Simulation summary

Formula; Space group; Theory; Mean separation ⟨d⟩ between magnesium and its 12 closest neighbors [Å]
Mg2InSn; Cmmm; DFT-PBE; 3.235